Simulation summary

SiI<sub>3</sub>OCH(CH<sub>3</sub>)<sub>2</sub> on Si/Ti-terminated Ti<sub>5</sub>Si<sub>3</sub>(0001); rev-vdW-DF2 (remark: the program warned about an electronic state; an adsorbate has partly split); intramolecular C–O bond length of the adsorbed species: 1.50 Å; intramolecular O–Si bond length of the adsorbed species: 1.76 Å; largest Si-I bond length inside the adsorbate: 3.12 Å